Compound  Case  Theory  Remark  ε∞ (E ⊥ c)  εzz^∞ (z ∥ c)
(Zn, Hf)-codoped w-Al0.75Sc0.25N with Zn on 2.08% and Hf on 2.08% of cation sites  stress-free, one quasi-random Al34Sc12HfZnN48 cell  DFT (LDA)  the same calculation in r2SCAN+rVV10 missed its lab check  5.26  5.53
Y-doped wurtzite Ga0.75Sc0.25N with Y on 2.08% of cation sites  stress-free, one quasi-random Ga35Sc12YN48 cell  DFT-HSE06  the same calculation in r2SCAN+rVV10 missed its lab check  5.34  5.47
wurtzite AlN with B on 8.33% of the cation sites, with the dopants filling whole columns along c  stress-free, Al44B4N48 cell  DFT (LDA)  the same calculation in r2SCAN+rVV10 missed its lab check  4.53  4.73
La-doped wurtzite GaN with La on 33.3% of cation sites  (0001) film at +2% biaxial strain, one quasi-random Ga32La16N48 cell  DFT-PBEsol  the same calculation in r2SCAN+rVV10 missed its lab check  7.66  7.52
B-doped wurtzite GaN with B on 8.33% of cation sites  (0001) film at -1% biaxial strain, one quasi-random Ga44B4N48 cell  DFT-PBEsol  the same calculation in r2SCAN+rVV10 missed its lab check  5.73  6.02
Sb-doped wurtzite AlN with Sb on 25% of cation sites  stress-free, one quasi-random Al36Sb12N48 cell  DFT-r2SCAN  the same calculation in r2SCAN+rVV10 missed its lab check  6.88  7.50
Ca-doped wurtzite ZnO with Ca on 8.33% of cation sites  (0001) film at +1% biaxial strain, one quasi-random Zn44Ca4O48 cell  DFT (LDA)  the same calculation in r2SCAN+rVV10 missed its lab check  4.74  4.78
La-doped wurtzite Al0.75Sc0.25N with La on 8.33% of cation sites  stress-free, one quasi-random Al32Sc12La4N48 cell  DFT-r2SCAN  the same calculation in r2SCAN+rVV10 missed its lab check  5.26  5.39
(Be, Ge)-codoped w-AlN with Be on 25% and Ge on 25% of cation sites  stress-free, one quasi-random Al24Be12Ge12N48 cell  DFT-HSE06  the same calculation in r2SCAN+rVV10 missed its lab check  4.51  4.66
In-doped wurtzite AlN with In on 33.3% of cation sites  (0001) film at -1% biaxial strain, one quasi-random Al32In16N48 cell  DFT (LDA)  the same calculation in r2SCAN+rVV10 missed its lab check  5.29  5.58
wurtzite AlN with In on 8.33% of the cation sites, with the dopants filling whole columns along c  stress-free, Al44In4N48 cell  r²SCAN+rVV10  this method missed its lab check  4.39  4.59
wurtzite Al0.67Sc0.33N with Y on 4.17% of the cation sites  stress-free, one quasi-random Al30Sc16Y2N48 cell  DFT (LDA)  the same calculation in r2SCAN+rVV10 missed its lab check  5.51  5.79